Ga2SeS [P-6m2] was studied in r²SCAN, where its calculated band gap equals 1.51 eV.

Nb₂O₅ [I4/mmm] (under 7.5 GPa) was studied in HSE06@PBE, where its calculated band gap equals 3.05 eV. Measurements on Nb2O5 (phase not stated) find a band gap of 3.4 eV (n-type).

Ta₂O₅ [I4/mmm] (under 10 GPa) was studied in HSE06@PBE, where its calculated band gap equals 3.67 eV. As measured, Ta2O5 (phase not stated) at ambient pressure has a band gap of 4.0 eV (approximate).

Within B3PW91, PbSnSTe [R3m] (remark: doubtful: the step to a band edge, which was taken from another method's bands, may not hold here) is found to have a calculated band gap of 0.98 eV.